Calculated properties

r2SCAN run on Ba5(BO3)3Cl in C2221 (remark: signs depend on the cell's orientation) finished: Pockels coefficient r63 = -0.14 pm/V, Pockels coefficient r52 = 0.05 pm/V, Pockels coefficient r41 = -0.03 pm/V
r²SCAN with spin–orbit coupling run on ullmannite-type BiIrSe, electron transport (remark: The undoped crystal's own electrons and holes change the coefficient by 10 μV/K or more up to 10¹⁸ per cm³ at 600 K and up to 10¹⁹ at 900 K, and the second set's often at heavier doping and lower temperature too. Those values hang on the gap, and on giving electrons and holes the same relaxation time. r2SCAN usually makes a gap too narrow. HSE06 gives these bands a gap of 1.00 eV) finished: maximum S²σ/τ at 300 K = 16 ×10¹⁰ W/(m K² s), maximum S²σ/τ at 600 K = 50 ×10¹⁰ W/(m K² s), maximum S²σ/τ at 900 K = 83 ×10¹⁰ W/(m K² s)
r²SCAN+rVV10 run on NaCeSe2 in R-3m, no. 166 finished: highest phonon frequency ω_max = 214 cm^-1, highest Γ-point LO phonon wavenumber = 214 cm^-1, mean vibrational frequency = 125 cm^-1, first-moment Debye temperature = 240 K, maximum phonon gap = 0 cm^-1, zero-point energy correction = 23.2 meV per atom
HSE06 with spin–orbit coupling run on Hf3TiO8 in I-42m, no. 121, electron transport finished: thermoelectric power (TEP) at 900 K with doping of 1e+18 per cubic centimetre = -804 uV/K, thermoelectric power (TEP) at 900 K with doping of 1e+19 per cubic centimetre = -606 uV/K, thermoelectric power (TEP) at 900 K with doping of 1e+20 per cubic centimetre = -408 uV/K, thermoelectric power (TEP) at 900 K with doping of 1e+21 per cubic centimetre = -213 uV/K
r²SCAN with spin–orbit coupling run on BaBi2O4 in R-3m, no. 166, electron transport finished: maximum S²σ/τ at 300 K = 18 ×10¹⁰ W/(m K² s), maximum S²σ/τ at 600 K = 30 ×10¹⁰ W/(m K² s), maximum S²σ/τ at 900 K = 35 ×10¹⁰ W/(m K² s)
r2SCAN run on sulvanite-type copper tantalum selenide finished: rms vibrational amplitude of copper along a single axis at T = 298 K = 0.120 Å, rms vibrational amplitude of tantalum along a single axis at T = 298 K = 0.081 Å, rms vibrational amplitude of selenium along a single axis at T = 298 K = 0.101 Å
r²SCAN with spin–orbit coupling run on SbO2 in Pna21, electrons finished: thermoelectric power (TEP) at 300 K with doping of 1e+18 per cubic centimetre = -527 uV/K, thermoelectric power (TEP) at 300 K with doping of 1e+19 per cubic centimetre = -331 uV/K, thermoelectric power (TEP) at 300 K with doping of 1e+20 per cubic centimetre = -146 uV/K, thermoelectric power (TEP) at 300 K with doping of 1e+21 per cubic centimetre = -33 uV/K
r2SCAN run on LaZrO2N in Pnma, at 300 K finished: wavenumber below which vibrational modes carry 50% of the heat current = 62 cm^-1, wavenumber below which vibrational modes carry 90% of the heat current = 278 cm^-1
r2SCAN run on Sr4PtO6 in R-3c, no. 167 finished: mean coefficient of linear thermal expansion at 100 K = 6.7 ×10⁻⁶ K⁻¹, mean coefficient of linear thermal expansion at 200 K = 10.4 ×10⁻⁶ K⁻¹, mean coefficient of linear thermal expansion at 300 K = 11.9 ×10⁻⁶ K⁻¹, mean coefficient of linear thermal expansion at 400 K = 12.6 ×10⁻⁶ K⁻¹, mean coefficient of linear thermal expansion at 500 K = 12.9 ×10⁻⁶ K⁻¹, mean coefficient of linear thermal expansion at 700 K = 13.2 ×10⁻⁶ K⁻¹
r²SCAN+rVV10 run on Cs3Er2Br9 in R-3c, no. 167 finished: highest phonon frequency ω_max = 210 cm^-1, highest Γ-point LO phonon wavenumber = 210 cm^-1, mean vibrational frequency = 88 cm^-1, first-moment Debye temperature = 168 K, maximum phonon gap = 20 cm^-1, zero-point energy correction = 16.3 meV per atom
r2SCAN run on Sr2Al6O11 in Pnnm, no. 58 (remark: without LO-TO splitting) finished: maximum zone-center phonon frequency (no LO-TO splitting) = 966 cm^-1
r²SCAN and HSE06 run on Ba3YPtRuO9 in C2/m, no. 12 finished: static relative permittivity = 21.7